Simulation summary

Calculations on the (C$_{\mathrm{N}}$ + S$_{\mathrm{N}}$) complex in c-boron nitride (q = +1, point group Cs) with RPBE at r²SCAN's lattice yield an average distance between the defect C and its 3 neighbouring B atoms in a supercell of 96 lattice sites sampled at a single k-point of 1.571 Å.